Simulation summary

Within MACE-MPA-0+D3(BJ) (machine-learned potential), Ga2Se2S3 (space group C2/m, No. 12) (remark: doubtful: the cell and its end members may not have kept one structure) is found to have a ΔH_mix relative to Ga2Se5 (C2/m) and Ga2S5 (C2/m) of 0.319 meV/atom.